First-principles data

Crystal; System; Theory; Remark; Shortest Ta–N bond length [Å]; Maximum bond distance r_max(Ta–N) [Å]; Ta(surface)-Cl(adsorbate) bond distance [Å]
distorted cubic TaN(100) without adsorbates; "surface Ta atom (bonded to 5 N, and to Cl of the adsorbate; 0.5 Å below the adsorbate-free surface's top heavy atom; one of 3 alike) beside reacted GaCl3 (split into Cl2Ga (on Ta) and Cl (on Ta)), coverage 0.65 per nm²"; r2SCAN+rVV10; "the thin slab distorts; the surface is metastable, as it has a lower form; other products may be lower"; 2.19; 2.32; 2.39